crystal & space group & functional & result \\
\hline
PbBi$_3$Fe$_3$TiO$_{12}$ & R3, #146 & MACE-MPA-0 (machine-learned potential) & frequency of the lowest Γ-point optical mode (negative values denote imaginary frequencies) 49.75 1/cm \\
Li$_2$Ga$_2$SiS$_6$ & Cc, #9 & DFT (PBEsol) & frequency of the lowest Γ-point optical mode (negative values denote imaginary frequencies) 51.88 1/cm; average electronic part of the relative permittivity 5.220; polarization-averaged long-wavelength refractive index 2.285 \\